First-principles data

According to RPBE, perovskite potassium vanadium trifluoride (remark: not the ground state) has a net magnetic moment μ of 0.60 μB per atom.

According to r2SCAN+rVV10, NiTe (nickel monotelluride) (No. 194) (on the lattice of PdTe) has a net magnetic moment μ of 0.00 μB per atom.

According to PBE, VZrCSi (No. 123) (on the lattice of HfZrCSi) has a net magnetic moment μ of 0.00 μB per atom.

At the LDA level, full-Heusler TiNi$_{2}$Sn (on the lattice of ScNi2Sn) shows a net magnetic moment μ of 0.00 μB per atom.

According to PBEsol, CoPtAgAl$_{3}$ (No. 99) (on the lattice of CoPtNiAl3) has a net magnetic moment μ of 0.08 μB per atom.

According to LDA, VF$_{2}$ (vanadium difluoride) (No. 225) has a net magnetic moment μ of 1.00 μB per atom.

At the LDA level, VNb$_{2}$C (No. 194) (remark: not the ground state) shows a net magnetic moment μ of 0.00 μB per atom.

At the WC level, A15 V3Ge (Pm-3n) (on the lattice of V3Si) shows a net magnetic moment μ of 0.00 μB per atom.

According to r2SCAN, RuCoSi (F-43m) has a net magnetic moment μ of 0.77 μB per atom.

At the r2SCAN level, Heusler LiNi$_{2}$Sn (on the lattice of MgNi2Sn) shows a net magnetic moment μ of 0.09 μB per atom.

At the PBEsol level, LiTiTe$_{2}$ (No. 164) shows a net magnetic moment μ of 0.12 μB per atom.

At the LDA (VWN) level, A15 V$_{3}$Co (on the lattice of V3Ir) shows a net magnetic moment μ of 0.00 μB per atom.

According to PBE, ZrRuN (No. 129) (on the lattice of ZrWN) has a net magnetic moment μ of 0.16 μB per atom.

At the LDA level, Ag$_{3}$Rh (No. 187) (on the lattice of Ru3Rh) (remark: doubtful) shows a net magnetic moment μ of 0.05 μB per atom.

According to PBE, HfVGe$_{2}$ (No. 123) (remark: not the ground state) has a net magnetic moment μ of 0.23 μB per atom.

At the PBE level, CoTe (cobalt monotelluride) (No. 194) (on the lattice of RhTe) shows a net magnetic moment μ of 0.57 μB per atom.

At the PBEsol level, Ru$_{3}$Al (No. 225) shows a net magnetic moment μ of 0.31 μB per atom.

At the PBE level, IrSn (No. 194) (on the lattice of AuSn) shows a net magnetic moment μ of 0.06 μB per atom.

According to BLYP, IrAu (No. 187) has a net magnetic moment μ of 0.17 μB per atom.

According to PBE, NiCu (No. 123) (on the lattice of IrCu) has a net magnetic moment μ of 0.22 μB per atom.

At the PBE level, PtRuAgAl (No. 119) (on the lattice of TiRuAgAl) (remark: doubtful) shows a net magnetic moment μ of 0.20 μB per atom.

At the PBE level, NiAl (nickel monoaluminide) (No. 123) (on the lattice of NiZn) shows a net magnetic moment μ of 0.00 μB per atom.

At the PBEsol level, TiVCN (P3m1) shows a net magnetic moment μ of 0.14 μB per atom.

At the HSEsol level, MgCuO2 (P-4m2) shows a net magnetic moment μ of 0.25 μB per atom.

According to r2SCAN, Co$_{2}$P (dicobalt phosphide) (No. 225) (on the lattice of Ir2P) has a net magnetic moment μ of 0.00 μB per atom.

According to WC, L12 Ni$_{3}$Ge (No. 221) (on the lattice of Ni3Si) has a net magnetic moment μ of 0.00 μB per atom.

At the SCAN level, AgCo$_{2}$Ge (No. 225) (on the lattice of LiCo2Ge) shows a net magnetic moment μ of 0.41 μB per atom.

According to r2SCAN, LaVBN (No. 129) has a net magnetic moment μ of 0.26 μB per atom.

According to r2SCAN, Ti$_{3}$Ni$_{2}$ (No. 164) (on the lattice of Al3Ni2) has a net magnetic moment μ of 0.50 μB per atom.

According to PBEsol, FeAg (P4/mmm) has a net magnetic moment μ of 1.41 μB per atom.

At the LDA level, Ti$_{2}$Mg (No. 194) shows a net magnetic moment μ of 0.00 μB per atom.

According to PBE, TiNiSn (titanium nickel stannide) (No. 216) (on the lattice of HfNiSn) has a net magnetic moment μ of 0.00 μB per atom.